First-principles data

Cs3AlGe2O7 (C2/c), calculated at 300 K by r²SCAN -> median velocity of phonons carrying heat along the best-conducting direction 1.5 km s⁻¹, median phonon lifetime (heat-carrying modes, κ_max direction) 3.2 ps
CsCeCuS3 (Cmcm), calculated at 300 K by r2SCAN+rVV10 -> median speed of the phonons responsible for heat conduction along the hardest heat-flow direction 1.3 km s⁻¹, median lifetime of heat-carrying phonons along the direction of lowest thermal conductivity 16 ps
monoclinic GaTe, calculated at 600 K by r2SCAN+rVV10 -> median speed of the phonons responsible for heat conduction along the hardest heat-flow direction 0.73 km s⁻¹, median lifetime of heat-carrying phonons along the direction of lowest thermal conductivity 27 ps
ordered W0.5Mo0.5SeS (P3m1), calculated at 300 K by r2SCAN+rVV10 -> median speed of the phonons responsible for heat conduction along the hardest heat-flow direction 1.4 km s⁻¹, median lifetime of heat-carrying phonons along the direction of lowest thermal conductivity 120 ps
K2PdS2 (Immm), calculated at 300 K by r²SCAN -> median speed of the phonons responsible for heat conduction along the hardest heat-flow direction 1.7 km s⁻¹, median lifetime of heat-carrying phonons along the direction of lowest thermal conductivity 8.1 ps
Zn2In2S5 (R3m), calculated at 300 K by r2SCAN+rVV10 -> median speed of the phonons responsible for heat conduction along the hardest heat-flow direction 2.0 km s⁻¹, median lifetime of heat-carrying phonons along the direction of lowest thermal conductivity 270 ps
BaAl2S4 (I422), at 300 K by r2SCAN+rVV10 -> median velocity of phonons carrying heat along the best-conducting direction 3.0 km s⁻¹, median phonon lifetime (heat-carrying modes, κ_max direction) 4.8 ps
SrNiOS (P4/nmm), at 300 K by r²SCAN -> median speed of the phonons responsible for heat conduction along the hardest heat-flow direction 2.0 km s⁻¹, median lifetime of heat-carrying phonons along the direction of lowest thermal conductivity 5.1 ps
HfZr2S6 (C2/m), calculated at 300 K by r2SCAN+rVV10 -> median velocity of phonons carrying heat along the best-conducting direction 2.7 km s⁻¹, median phonon lifetime (heat-carrying modes, κ_max direction) 19 ps
GaSiSe (R-3m), calculated at 600 K by r2SCAN+rVV10 -> median speed of the phonons responsible for heat conduction along the hardest heat-flow direction 1.4 km s⁻¹, median lifetime of heat-carrying phonons along the direction of lowest thermal conductivity 52 ps
NaBS2O8 (P2/c), calculated at 300 K by r²SCAN -> median speed of the phonons responsible for heat conduction along the hardest heat-flow direction 1.8 km s⁻¹, median lifetime of heat-carrying phonons along the direction of lowest thermal conductivity 3.4 ps
Gd5As2O10I (C2/m), calculated at 300 K by r²SCAN -> median velocity of phonons carrying heat along the best-conducting direction 1.9 km s⁻¹, median phonon lifetime (heat-carrying modes, κ_max direction) 4.9 ps
IrTe6Cl3 (R-3c), calculated at 300 K by r2SCAN+rVV10 -> median speed of the phonons responsible for heat conduction along the hardest heat-flow direction 1.1 km s⁻¹, median lifetime of heat-carrying phonons along the direction of lowest thermal conductivity 22 ps
Nb2Se (C2/m), calculated at 300 K by r²SCAN -> median velocity of phonons carrying heat along the best-conducting direction 1.9 km s⁻¹, median phonon lifetime (heat-carrying modes, κ_max direction) 10 ps
Sr2GaGeN (P21/m), at 300 K by r²SCAN -> median speed of the phonons responsible for heat conduction along the hardest heat-flow direction 1.7 km s⁻¹, median lifetime of heat-carrying phonons along the direction of lowest thermal conductivity 16 ps
PdCrO4 (Cmmm), calculated at 600 K by r²SCAN -> median speed of the phonons responsible for heat conduction along the hardest heat-flow direction 3.1 km s⁻¹, median lifetime of heat-carrying phonons along the direction of lowest thermal conductivity 5.5 ps